Simulation summary

crystal; system; method; remark; core-level Ru 3d5/2 binding-energy shift (relative to Ru bonded to 10 C in gaseous RuCp2) [eV]
am-InGaZnO4 with a surface OH concentration of 6.9 per nm²; "Ru atom (in a molecule with no bond to the surface; bonded to 10 C) of intact adsorbed RuCp2, surface concentration Γ = 0.86 nm⁻²"; HSE06 ΔSCF on r2SCAN+rVV10 geometries; "not checked against measurements; one small patch, and a learned potential made the glass; the surface is metastable, as it has a lower form; less sure for a transition metal in a compound"; -0.38